First-principles data

* orthorhombic PrPt (Cmcm): DFT (r2SCAN) (remark: 4f moments left out) net magnetic moment μ 0.00 μ_B/atom